Simulation summary

* amorphous-phase Ta2O5, reaction Ta-O + NH3 → Ta-NH2 + H-O of one molecule with one Ta-O bond, single representative site in the absence of the molecule, bond length 2.02 Å, bond angle 167° at O, nearest neighbors 6 O for the attacked Ta and 2 Ta for the leaving O: r2SCAN+rVV10 (remark: a learned potential made the glass) q_Bader(attacked Ta) 2.99 e, Bader charge on the leaving O atom -1.13 e